Computed values

Crystal & Space group & Functional & Result \\
\hline
La₃Co₇Pd₂ & R-3m, No. 166 & r2SCAN & mean Bader charge on lanthanum atoms 1.23 e; mean Bader charge on cobalt atoms -0.34 e; mean Bader charge on palladium atoms -0.67 e \\
Ba₂GaSn₃ & Pmm2, No. 25 & r2SCAN & mean Bader charge on barium atoms 1.24 e; mean Bader charge on gallium atoms -0.44 e; mean Bader charge on tin atoms -0.68 e \\
Y₂ScNi & Pnma, No. 62 & r2SCAN & mean Bader charge on nickel atoms -2.81 e \\
CaMg₈Ag₄ & I4/mmm, No. 139 & r2SCAN & mean Bader charge on calcium atoms 1.34 e; mean Bader charge on magnesium atoms 1.14 e; mean Bader charge on silver atoms -2.62 e \\
YRu₂Zn₂B & P4/mmm, No. 123 & r2SCAN & mean Bader charge on yttrium atoms 1.80 e; mean Bader charge on ruthenium atoms -0.48 e; mean Bader charge on zinc atoms -0.16 e; mean Bader charge on boron atoms -0.51 e \\
Sr2LaNi9 & R-3m & r2SCAN & mean Bader charge on strontium atoms 1.18 e; mean Bader charge on lanthanum atoms 1.44 e; mean Bader charge on nickel atoms -0.42 e \\
C₈H₂O₄Cl₄ & P2₁/c, No. 14 & r2SCAN+rVV10 & mean Bader charge on carbon atoms 0.53 e; mean Bader charge on hydrogen atoms 0.66 e; mean Bader charge on oxygen atoms -1.22 e; mean Bader charge on chlorine atoms -0.17 e \\
KNa₃Ag₂As₂ & Pm, No. 6 & r2SCAN & mean Bader charge on potassium atoms 0.72 e; mean Bader charge on sodium atoms 0.82 e; mean Bader charge on silver atoms -0.28 e; mean Bader charge on arsenic atoms -1.31 e \\
La₂Au₂Zn₃ & C2/m, No. 12 & r2SCAN & mean Bader charge on lanthanum atoms 1.48 e; mean Bader charge on gold atoms -1.25 e; mean Bader charge on zinc atoms -0.16 e \\
SrLaInO₄ & Pca2₁, No. 29 & r2SCAN & mean Bader charge on strontium atoms 1.59 e; mean Bader charge on lanthanum atoms 2.10 e; mean Bader charge on indium atoms 1.91 e; mean Bader charge on oxygen atoms -1.40 e \\
Ta3RhBe8 & P3m1 & r2SCAN & mean Bader charge on tantalum atoms 0.16 e; mean Bader charge on rhodium atoms -1.97 e; mean Bader charge on beryllium atoms 0.19 e \\
Tl₃La₂NdSe₆ & C2/m, No. 12 & r2SCAN+rVV10 & mean Bader charge on thallium atoms 0.56 e; mean Bader charge on lanthanum atoms 1.83 e; mean Bader charge on neodymium atoms 1.86 e; mean Bader charge on selenium atoms -1.20 e \\
HfVGa & Imma, No. 74 & r2SCAN & mean Bader charge on hafnium atoms 1.02 e; mean Bader charge on vanadium atoms 0.12 e; mean Bader charge on gallium atoms -1.14 e \\
MgPdGa3 & P21/c & r2SCAN & mean Bader charge on magnesium atoms 1.55 e; mean Bader charge on palladium atoms -1.09 e; mean Bader charge on gallium atoms -0.15 e \\
Ba₂Pd₅Zn₁₂ & R-3m, No. 166 & r2SCAN & mean Bader charge on barium atoms 1.18 e; mean Bader charge on palladium atoms -0.57 e; mean Bader charge on zinc atoms 0.04 e \\
MgNiSn₃ & C2/m, No. 12 & r2SCAN & mean Bader charge on magnesium atoms 1.54 e; mean Bader charge on nickel atoms -0.80 e; mean Bader charge on tin atoms -0.25 e \\
Fr₂ThI₆ & Fm-3m, No. 225 & r2SCAN+rVV10 & mean Bader charge on francium atoms 0.85 e; mean Bader charge on thorium atoms 2.23 e; mean Bader charge on iodine atoms -0.66 e \\
Mg₃Al₅ & P6₃/mmc, No. 194 & r2SCAN & mean Bader charge on magnesium atoms 1.47 e; mean Bader charge on aluminum atoms -0.88 e \\
LaNiRuP₂ & I-4m2, No. 119 & r2SCAN & mean Bader charge on lanthanum atoms 1.51 e; mean Bader charge on nickel atoms 0.12 e; mean Bader charge on ruthenium atoms -0.15 e; mean Bader charge on phosphorus atoms -0.74 e \\
Y₃Mg₃PtAl₂ & P-62m, No. 189 & r2SCAN & mean Bader charge on yttrium atoms 1.51 e; mean Bader charge on magnesium atoms 1.38 e; mean Bader charge on platinum atoms -3.59 e; mean Bader charge on aluminum atoms -2.54 e \\
Rb₅Br₂Cl₃ & C2/m, No. 12 & r2SCAN+rVV10 & mean Bader charge on rubidium atoms 0.85 e; mean Bader charge on bromine atoms -0.84 e; mean Bader charge on chlorine atoms -0.85 e \\
ScZr₁₂Zn₃ & P4/mmm, No. 123 & r2SCAN & mean Bader charge on scandium atoms 1.14 e; mean Bader charge on zirconium atoms 0.24 e; mean Bader charge on zinc atoms -1.36 e \\
KAg₂IBr₈ & P-1, No. 2 & r2SCAN+rVV10 & mean Bader charge on potassium atoms 0.83 e; mean Bader charge on silver atoms 0.65 e; mean Bader charge on iodine atoms 0.81 e; mean Bader charge on bromine atoms -0.37 e \\
BiIn₃Br₆ & P2₁/c, No. 14 & r2SCAN+rVV10 & mean Bader charge on bismuth atoms 1.50 e; mean Bader charge on indium atoms 0.75 e; mean Bader charge on bromine atoms -0.63 e \\